Calculations on a free-standing 2D crystal of Sn3S2Se4 with DFT-HSE06 yield a computed band gap of 1.69 eV.

Calculations on Cu2H2OS [Pm] ((001) biaxial strain, ε = -0.8%) with HSEsol yield a computed band gap of 1.33 eV.

Calculations on ordered Ge0.5Sn0.5O [Imma] with SCAN yield a computed band gap of 1.01 eV.

With DFT-PBE, we obtain for RhCo3 [Cmc21] a computed band gap of 0.00 eV.

With DFT (LDA), we obtain for LuTiAl2O6 [P4/mmm] (pressurized to 6 GPa) a computed band gap of 0.00 eV.

With GW (G0W0 from PBE), we obtain for ordered Hf0.5Zr0.5O2 [P-4m2] a computed band gap of 5.83 eV.

Calculations on ordered Ga0.6Al0.4Sb0.8As0.2 [R3m] with DFT-HSE06 yield a computed band gap of 0.00 eV.

With DFT-PBEsol, we obtain for Cd2PI [R3m] (under uniaxial strain of +2% in the [1-100] direction) a computed band gap of 0.00 eV.